Computed values

* clean (111) surface of rhodium, surface Rh atom (bonded to 9 Rh, and to Cl and W of the adsorbate; 0.1 Å above the adsorbate-free surface's top heavy atom; one of 2 alike) beside reacted WCl6 (split into Cl5W (on Rh) and Cl (on Rh)), at a coverage of 1.01/nm²: RPBE ΔSCF on r2SCAN+rVV10 geometries (remark: its lab check passed, but had no case like this; other products may be lower) binding energy Eb of the rhodium 3d5/2 level with respect to the Fermi energy after calibration to one experimental line 307.08 eV, Rh 3d5/2 relative binding energy (substrate line set to zero) -0.14 eV